First-principles data

DFT-PBEsol predicts that Pb2TiSnO6 (Pmm2) (+2% biaxial strain in the (100) plane, other dimensions held) (remark: doubtful) has a hole effective mass (harmonic mean over directions) of 0.637 m0.